formula & space group & method & result \\
\hline
Li4Y3SbSe8 & R-3m & r2SCAN & yttrium 4d occupation number per atom 1.8; antimony 5s occupation number per atom 1.9; occupied Sb 5s band centre relative to the VBM -7.93 eV; antimony 5p occupation number per atom 2.3; selenium 4p occupation number per atom 4.9; occupied Se 4p band centre relative to the VBM -2.27 eV \\
Sc2Ti3Co2 & C2/m & r2SCAN & scandium 3d occupation number per atom 1.9; centroid of the occupied Sc 3d PDOS (EF = 0) -1.40 eV; titanium 3d occupation number per atom 2.9; centroid of the occupied Ti 3d PDOS (EF = 0) -1.64 eV; cobalt 3d occupation number per atom 7.9; centroid of the occupied Co 3d PDOS (EF = 0) -2.29 eV \\
MnFe2Co3Sn6 & P2/m & r2SCAN & manganese 3d occupation number per atom 5.8; centroid of the occupied Mn 3d PDOS (EF = 0) -2.68 eV; iron 3d occupation number per atom 6.8; centroid of the occupied Fe 3d PDOS (EF = 0) -2.91 eV; cobalt 3d occupation number per atom 7.9; centroid of the occupied Co 3d PDOS (EF = 0) -2.25 eV \\
RaNpS3 & Pnma & r2SCAN+rVV10 & neptunium 6d occupation number per atom 2.4; neptunium 5f occupation number per atom 3.9; occupied Np 5f band centre relative to the VBM -0.96 eV; sulfur 3p occupation number per atom 4.7; occupied S 3p band centre relative to the VBM -2.20 eV \\
YPd5Ga7 & Imm2 & r2SCAN & yttrium 4d occupation number per atom 2.0; centroid of the occupied Y 4d PDOS (EF = 0) -2.72 eV; palladium 4d occupation number per atom 9.2; centroid of the occupied Pd 4d PDOS (EF = 0) -3.62 eV; gallium 4s occupation number per atom 1.1; centroid of the occupied Ga 4s PDOS (EF = 0) -6.66 eV \\
Yb2AmNbO6 & Pc & r2SCAN & ytterbium 5d occupation number per atom 1.0; centroid of the occupied Yb 5d PDOS (EF = 0) -5.69 eV; ytterbium 4f occupation number per atom 13.5; centroid of the occupied Yb 4f PDOS (EF = 0) -0.95 eV; americium 6d occupation number per atom 1.0; centroid of the occupied Am 6d PDOS (EF = 0) -5.58 eV \\
Ba6Sb2PSe & P21/c & r2SCAN+rVV10 & phosphorus 3p occupation number per atom 5.0; centroid of the occupied P 3p PDOS (EF = 0) -1.98 eV; selenium 4p occupation number per atom 5.5; centroid of the occupied Se 4p PDOS (EF = 0) -3.62 eV \\
Mn2(SO4)3 & C2/c & r2SCAN+U & manganese 3d occupation number per atom 4.9; occupied Mn 3d band centre relative to the VBM -3.35 eV; sulfur 3p occupation number per atom 1.2; occupied S 3p band centre relative to the VBM -6.25 eV; oxygen 2p occupation number per atom 4.9; occupied O 2p band centre relative to the VBM -3.08 eV \\
Nb5Co & Cmmm & r2SCAN & niobium 4d occupation number per atom 4.3; centroid of the occupied Nb 4d PDOS (EF = 0) -1.90 eV; cobalt 3d occupation number per atom 7.7; centroid of the occupied Co 3d PDOS (EF = 0) -2.43 eV \\
SrCo2Fe(PO4)3 & Imma & r2SCAN+U & oxygen 2p occupation number per atom 5.1; occupied O 2p band centre relative to the VBM -3.85 eV \\
Y2Pd3P & Fmmm & r2SCAN & yttrium 4d occupation number per atom 1.9; centroid of the occupied Y 4d PDOS (EF = 0) -2.67 eV; palladium 4d occupation number per atom 9.3; centroid of the occupied Pd 4d PDOS (EF = 0) -3.28 eV; phosphorus 3p occupation number per atom 3.8; centroid of the occupied P 3p PDOS (EF = 0) -3.71 eV \\
Rb2Te5 & C2/m & r2SCAN+rVV10 & rubidium 4p occupation number per atom 6.0; occupied Rb 4p band centre relative to the VBM -11.51 eV; tellurium 5s occupation number per atom 1.9; occupied Te 5s band centre relative to the VBM -11.05 eV; tellurium 5p occupation number per atom 4.3; occupied Te 5p band centre relative to the VBM -2.58 eV \\